La2Ni2Cd (space group #127); r2SCAN+rVV10; shear modulus μ: 24 GPa; Young's modulus of elasticity: 64 GPa
Zr6O2N (space group Pnnm); r2SCAN; shear modulus μ: 105 GPa; Young's modulus of elasticity: 260 GPa
LaIr3Ge2 (space group #191); r2SCAN+rVV10; shear modulus μ: 107 GPa; Young's modulus of elasticity: 273 GPa
LiPtIn4 (space group I4/mcm); r2SCAN+rVV10; shear modulus μ: 19 GPa; Young's modulus of elasticity: 52 GPa
Ta3Te2 (space group #139); r2SCAN; shear modulus μ: 26 GPa; Young's modulus of elasticity: 66 GPa
alpha-PdSn2; r2SCAN; shear modulus μ: 33 GPa; Young's modulus of elasticity: 89 GPa
SrV4O10 (space group #2); r2SCAN; shear modulus μ: 46 GPa; Young's modulus of elasticity: 121 GPa
Laves phase KBi2; r2SCAN+rVV10; shear modulus μ: 10 GPa; Young's modulus of elasticity: 27 GPa
Ca2Ag2Hg (space group P4/mbm); r2SCAN+rVV10; shear modulus μ: 17 GPa; Young's modulus of elasticity: 46 GPa
Mg3ZrCu8 (space group P3m1); r2SCAN; shear modulus μ: 46 GPa; Young's modulus of elasticity: 121 GPa
Li5Nb6O18 (space group #1); r2SCAN; shear modulus μ: 63 GPa; Young's modulus of elasticity: 158 GPa
Zn3BeSe4 (space group #215); LDA; shear modulus μ: 36 GPa; Young's modulus of elasticity: 92 GPa
Y3SiS2 (space group #71); r2SCAN; shear modulus μ: 58 GPa; Young's modulus of elasticity: 142 GPa
Ca2WO5 (space group #14); r2SCAN; shear modulus μ: 63 GPa; Young's modulus of elasticity: 161 GPa
V6MnGa (space group #200); r2SCAN; shear modulus μ: 97 GPa; Young's modulus of elasticity: 244 GPa
Na2CuAlP2 (space group #72); r2SCAN+rVV10; shear modulus μ: 35 GPa; Young's modulus of elasticity: 87 GPa